First-principles data

- Cr2MnSe4 (No. 2): PBEsol+DMFT largest long-lived d-shell local moment in the paramagnetic state 4.550 Bohr magnetons, max. d-shell μ_inst 4.605 Bohr magnetons